Crystal & Symmetry & Case & Functional & Remark & Result \\
\hline
In-Ga-Zn oxide (amorphous, 5:1:6 metal atomic ratio) & - & In atom (bonded to 5 O at 2.04 to 2.30 Å), pristine, quenched model 4 & r²SCAN & such values missed their lab check, which had only other elements; a learned potential made the glass; the sign means little, as η is near 1 & quadrupole coupling C_Q of ¹¹⁵In -160 MHz; field-gradient asymmetry η 0.93 \\
a-Al$_{2}$O$_{3}$ with an OH site density of 7.2 sites/nm² & - & reaction O-H* + Ru(tmm)(CO)3 → O-Ru(CO)3(tmm·H)* (Ru(tmm)(CO)3 = tricarbonyl(trimethylenemethane)ruthenium) at a full inhibitor layer of bis(dimethylamino)dimethylsilane (bound by SiMe2(NMe2)2 + H* → SiC4H12N* + C2H7N; 1.8 per nm²), cell footprint 1.11 nm², gas pressure set to 10 Pa & transition-state theory on HSE06-D3(BJ)//r2SCAN+rVV10 & not checked against measurements; an unconfirmed saddle; one patch of a glass that a learned potential made; the product can fall back, so it assumes a further step that takes 1 s; the slab has a lower form; with estimated vibrations & log10 of the net rate per site in s⁻¹, ignoring competing reactions (150 °C) -24.6; log10 of the net rate per site in s⁻¹, ignoring competing reactions (250 °C) -22.6; log10 of the net rate per site in s⁻¹, ignoring competing reactions (350 °C) -21.2 \\
cleavage of adsorbed SiH$_{2}$OCH(CH$_{2}$N(CH$_{3}$)$_{2}$)(CH$_{3}$) into surface-bound 1-dimethylamino-2-propoxide and SiH$_{2}$ fragments on Ni/Si-terminated NiSi(111) & - & dmap: 1-dimethylamino-2-propoxide & harmonic transition-state theory on rev-vdW-DF2 & this method missed its lab check on barriers & log10 of the forward rate constant in s⁻¹ (200 °C) 11.5; log10 of the forward rate constant in s⁻¹ (300 °C) 11.8; log10 of the forward rate constant in s⁻¹ (400 °C) 11.9; log10 of the backward rate constant in s⁻¹ (300 °C, per site at unit coverages) 6.9 \\
solid Co(acac)(tfac)2 & - & molecular crystal, space group P212121, 4 formula units per primitive cell & r2SCAN+rVV10//rev-vdW-DF2 & the same calculation in rev-vdW-DF2 missed its lab check on differences between like compounds & static sublimation energy (no vibrations) 145.7 kJ/mol; sublimation enthalpy at 298 K (estimated as the static energy minus 2RT) 140.8 kJ/mol \\
thermal ALD of Ir on Ir(111) from Ir(Me-amd)(CO)2, then O3, then H2 & - & doses: 10 Pa for 2 s then 100 Pa for 10 s then 100 Pa for 10 s, with 5 s purges, Me-amd: N,N'-dimethylacetamidinate & a mean-field microkinetic model on optB88-vdW//rev-vdW-DF2 (worse than guessing on published processes) & this model missed its lab check; the model has no sink for the precursor's carbon, so any that stays limits growth; unlimited, CVD-like growth from an endless supply of gas, with solid C favoured; the outcome rests on a by-product's vapour pressure, which is very unsure & net Ir growth per cycle (400 °C) 400 atoms/nm² \\
clean W(110) & - & MoCl5 adsorbed on a full inhibitor layer of ethanol (bound by EtOH → C2H5O* + ½ H2; 6.7 per nm²), less one molecule per cell,, A = 1.48 nm² per cell & transition-state theory on optB88-vdW//r2SCAN+rVV10 & not checked against measurements; each molecule is taken to wait as the bound ion; it binds more strongly between the inhibitors; the adsorbed precursor is ionized, so this holds only at about one per cell; the reference layer relaxed to a lower form; with estimated vibrations & Arrhenius activation energy of molecular desorption (400 °C) 1.85 eV; log10 of the rate constant of molecular desorption in s⁻¹ (250 °C) -1.0; log10 of the rate constant of molecular desorption in s⁻¹ (400 °C) 3.0; log10 of the rate constant of molecular desorption in s⁻¹ (550 °C) 5.5 \\
the gas-phase dissociative ionization e⁻ + IF5 → IF4⁺ + F + 2 e⁻ & - & - & B2GP-PLYP-D3(BJ)//ωB97X-D3(BJ) & not checked against measurements & thermochemical threshold energy at 0 K 13.41 eV \\
gas-phase dissociative electron attachment e⁻ + InMe(vinyl) → InMe⁻ + C2H3 & - & - & PBE0-D3(BJ)//ωB97X-D3(BJ) & not checked against measurements & thermochemical threshold energy at 0 K 1.22 eV \\
O(2×2)/Ru(0001) surface with hcp-site O at 1/4 ML coverage & - & C atom (in C4F5; bonded to 2 F and C, and to Ru of the surface) of reacted hexafluorobutadiene (split into F (on Ru) and C4F5 (on O and Ru)), adsorbate coverage of 0.99 per nm² & r2SCAN ΔSCF on r2SCAN+rVV10 geometries & its lab check passed, but had no case like this; other products may be lower & core-level C 1s binding energy (from the Fermi level, calibrated to one measured line) 287.11 eV \\
gaseous GaMe2(PH3) & - & name: dimethyl(phosphine)gallium & ωB97M-V//ωB97X-D3(BJ) & not checked against measurements & vertical ionization energy 6.05 eV; adiabatic ionization energy 5.17 eV; vertical electron affinity 0.24 eV; adiabatic electron affinity 0.86 eV; anion vertical detachment energy 1.26 eV \\
Cu(111) with 25% of its top-layer atoms replaced by Ga & - & - & GGA-PBEsol & the added element's arrangement is assumed & work function 4.81 eV \\
gas-phase reaction Zn(C2H5)(dmap) → Zn(C2H5) + dmap & - & dmap: 1-dimethylamino-2-propoxide & rev-vdW-DF2//PBE0-D3(BJ) & not checked against measurements & reaction enthalpy at 298 K 340.8 kJ/mol \\
wurtzite-structure GaN with 33.3% of its cation sites occupied by La & - & (0001)-oriented film at -2% biaxial strain, single Ga$_{32}$La$_{16}$N$_{48}$ special quasirandom structure, monodomain & r²SCAN & the same calculation in r2SCAN+rVV10 missed its lab check; functionals disagree widely & piezoelectric constant d33,f of a clamped film (along its normal) 0.77 pm/V \\
m-phase HfO$_{2}$(001) contacted on both sides by Ti$_{3}$AlC(001) & - & Al atom (bonded to 1 O at 1.88 Å, 1 N at 2.00 Å and 3 Ti at 2.81 to 2.98 Å; bonded to the added N; in the electrode's outer plane) at interstitial N (0.4 Å outside the electrode's outer plane) in a stack & r2SCAN ΔSCF & atoms' shifts narrowly missed their lab check; one small model of the interface; the stack's own moments are left out & core-level Al 2p binding energy (from the Fermi level, calibrated to one measured line) 73.33 eV \\
NO adsorbed on Al-terminated RuAl(100) & - & - & rev-vdW-DF2 & - & zero-point energy change on adsorption 0.04 eV; net Bader charge on the adsorbate -2.38 e; work function change on adsorption (one adsorbate per 1.07 nm²) 0.41 eV; highest harmonic wavenumber of the adsorbate 627 cm-1 \\
O + Cr system (two neutral atoms in free space) & - & positive sign corresponds to δ+ on Cr, lowest electronic state obtained & scalar-relativistic r2SCAN & - & dipole moment (0.125 Å apart) -0.86 D; dipole moment (0.15 Å apart) -0.76 D; dipole moment (0.2 Å apart) -2.30 D; dipole moment (0.25 Å apart) -0.60 D; dipole moment (0.3 Å apart) 0.08 D; dipole moment (0.35 Å apart) 0.12 D \\
bare ($\bar{1}$11) surface of the monoclinic polymorph of HfO$_{2}$ & - & ordered monolayer of the thiol C6H5F9S (R-SH → RS* + H*, R = 1H,1H,2H,2H-perfluorohexyl, H* on a surface anion), areal density 2.29 nm⁻², 1-molecule supercell & rev-vdW-DF2 & this kind of calculation missed its lab check; such tilts were far too large & tilt of the tails from the surface normal 61 degrees \\
CoSi2 & Fm-3m & Mo migration by the vacancy mechanism, on Co's site, paired with a vacancy of Co, rich limits set by the pure elements or spontaneous vacancies, ignoring other compounds & PBEsol on r2SCAN geometries & the same calculation in r2SCAN missed its lab check; a structure wasn't relaxed in its final electronic state; an upper bound; diffusion in real samples may be far faster & activation energy of diffusion with equilibrium vacancies (Co-rich) 3.79 eV; activation energy of diffusion with equilibrium vacancies (Si-rich) 2.06 eV \\
InGaZnO$_{4}$ with an amorphous structure & - & O atom (bonded to 2 In, 1 Ga and 1 Zn at 1.89 to 2.29 Å), pristine, quenched model 7 & r2SCAN with semicore states & such values missed their lab check; a learned potential made the glass & quadrupole coupling C_Q of ¹⁷O 2.89 MHz \\
initially bare Ge(100), with buckled dimers (p(2×2)), after adsorbing 0.8 O per nm² & - & reaction O(g) → O(surface), 1.28 nm² cell & r2SCAN+rVV10 & this method missed its lab check on metals; a rebuilt layer, which a real surface needn't reach & mean reaction energy (from zero up to this coverage) -5.33 eV \\
a shorted capacitor of tetragonal (P4mm) PbTiO3 (001) between Pt(001) electrodes & - & 17 cation planes thick, ending in TiO2, at -1% biaxial strain, fcc Pt strained to fit the film, abrupt single-domain model, at the interface that the polarization points toward & r2SCAN+rVV10 & not checked against measurements & areal density of contacts from the film's Ti to the electrode's Pt 27.1 per nm²; shortest length of contacts from the film's Ti to the electrode's Pt 2.86 Å; mean length of contacts from the film's Ti to the electrode's Pt 2.86 Å \\
Mo(110), with half a layer of O in threefold hollows (2×1) & - & reacted SiMe3Cl (split into C3H9Si (on O) and Cl (on Mo)), coverage 0.89 per nm² & r2SCAN on r2SCAN+rVV10 geometries & other products may be lower & work function with the adsorbate 4.43 eV \\
copper(I) oxide & Pn$\bar{3}$m & strontium-for-copper substitution (Sr$_\text{Cu}$) & r²SCAN & - & Bader charge of the Sr atom (defect charge +1) 1.54 e \\
amorphous FeSi2 & - & melt-quenched, begun with parallel moments & GGA-PBEsol & a learned potential made the glass & mean size of an atom's magnetic moment 0.01 μB; largest size of an atom's magnetic moment 0.41 μB \\
hydrogen interstitial close to the amorphous HfO$_{2}$/amorphous SiO$_{2}$ interface & - & on the a-SiO$_{2}$ side, 0.7 Å from interface 2, bonds: 1 O at charge +1, 1 Hf at charge -1, Fermi level at the valence band maximum of a-HfO$_{2}$, chemical potential from H$_{2}$ molecules & HSE & one site in one model; its depth differs with its charge; not checked against measurements & formation energy (charge +1) -3.19 eV; formation energy (charge -1) 4.39 eV \\
polar dissociation of an isolated TaOF$_{3}$ molecule to TaF$_{3}$⁺ and O⁻ by electron impact & - & - & ωB97M-V//ωB97X-D3(BJ) & not checked against measurements & thermochemical threshold energy at 0 K 14.59 eV \\
gas-phase dissociative ionization e⁻ + SnCl2(py) → SnCl(py)⁺ + Cl + 2 e⁻ & - & py: pyridine & r2SCAN-D4//ωB97X-D3(BJ) & not checked against measurements & thermochemical threshold energy at 0 K 9.91 eV \\
NH$_{2}$/NH-terminated amorphous Si$_{3}$N$_{4}$ (4.3 NH$_{2}$/nm², 4.3 NH/nm²) & - & reaction N-H* + MoO2Cl2 → N-MoO2Cl* + HCl at a full inhibitor layer of 1,2,4-triazole (bound by triazole + NH2* → C2H2N3* + NH3; 3.4 per nm²), cell footprint 1.16 nm², gas pressure set to 10 Pa & transition-state theory on rev-vdW-DF2//r2SCAN+rVV10 & not checked against measurements; its edge-sharing tetrahedra may be unusually reactive; one patch of a glass that a learned potential made; other bonds change too; the slab has a lower form; with estimated vibrations & log10 of the reverse rate constant in s⁻¹ (400 °C) 8.5; Arrhenius activation energy of desorption of the gaseous product (400 °C) 0.70 eV; log10 of the rate constant of desorption of the gaseous product in s⁻¹ (400 °C) 10.2 \\
Si$_{0.5}$Ge$_{0.5}$(100)-(2×1):H (one H per dimer atom) & - & etch step (*Ge)(*GeH)(*Si)SiH + H2O(g) → (*Ge)(*GeH)SiH(OH) + *SiH (H2O breaking the Si-Si back bond), reacting Si initially bonded to H (1.49 Å), Si (2.36 Å), Ge (2.40 Å) and Ge (2.45 Å), breaking the 2.36 Å bond, cell area 1.22 nm² & HSE06-D3(BJ)//r2SCAN+rVV10 & r2SCAN+rVV10 missed its lab check on barriers; one random arrangement of the alloy & activation barrier (from the adsorbed state) 1.57 eV; transition-state energy (relative to the separated reactants) 1.33 eV; reverse barrier 1.38 eV; overall barrier (largest rise from any state to a later one) 1.57 eV \\
alpha-quartz SiO2 & P3221 & Se on O's site, charge -1, spin 1/2, about C1 symmetry, nucleus: O with 2 Si at 1.59 to 1.67 Å, 1.67 Å from the atom with the most spin & HSE & this charge is never the stable one & net p spin on the atom (in its PAW sphere) 0.008 electrons \\
silicon carbide & F$\bar{4}$3m & Si-site Zr at the (111) ISF, q = 0 & HSE06 on r2SCAN geometries (VASP) & not checked against measurements & segregation energy (on the site nearest the fault plane, negative if bound) -0.235 eV; segregation energy (on the lowest site near the fault, negative if bound) -0.232 eV \\
wurtzite AlN with Be on 16.7% of the cation sites and Zr on 16.7% of the cation sites & - & stress-free, one quasi-random Al32Be8Zr8N48 cell & HSE & the same calculation in r2SCAN+rVV10 missed its lab check & optical permittivity perpendicular to c 4.86; optical permittivity along c 5.03 \\